cubic Y2O3 (Ia-3), Al on Y's site, charge +2, spin 1, on the Y site with 6 O at a mean 2.28 Å, about C2 symmetry, nucleus: Y with 6 O at 2.22 to 2.48 Å, 2.34 Å from the atom with the most spin, mean of 2 alike by PBEsol on HSE06 geometries (remark: the isotropic part lacks core polarization) → isotropic part of the ⁸⁹Y hyperfine tensor 2.10 MHz, axial component b of the ⁸⁹Y hyperfine tensor (where A∥ = a + 2b) 0.10 MHz